Within HSE06 with spin–orbit coupling, n-type carriers in caesium telluride (Cs$_2$Te) (Pnma) is found to have a Seebeck coefficient at 600 K (doping 1e+18 per cm³) of -425 μV/K, a Seebeck coefficient at 600 K (doping 1e+19 per cm³) of -234 μV/K and a Seebeck coefficient at 600 K (doping 1e+20 per cm³) of -86 μV/K.